Q: What does r²SCAN on HSE06 geometries give for Ti on Si's site next to interstitial C in 4H-SiC (space group P63mc) (4H polytype, charge -1, spin 1/2, on the quasi-cubic site of Si, about Cs symmetry, nucleus: C with 1 C at 1.38 Å, 2 Si at 1.80 to 1.81 Å and 1 Ti at 2.08 Å, 1.38 Å from the atom with the most spin) (remark: in a test radical the isotropic part was over 25% off the all-electron value)?
A: The isotropic ¹³C hyperfine coupling constant is -8.15 MHz and the axial component b of the carbon-13 hyperfine tensor (A∥ = a + 2b) is 7.42 MHz.

Task: estimate the DD-PBE0 on HSE06 geometries result for a sulfur–sulfur defect pair (S_C–S_C) in diamond (carbon) (charge -1, spin 1/2, about Cs symmetry, nucleus: C with 3 C at 1.52 to 1.55 Å and 1 S at 2.10 Å, 2.1 Å from the atom with the most spin).
Answer: isotropic ¹³C hyperfine coupling constant 79.2 MHz, axial component b of the carbon-13 hyperfine tensor (A∥ = a + 2b) 12.5 MHz and integrated spin magnetization in the atom's Voronoi volume 0.106 electrons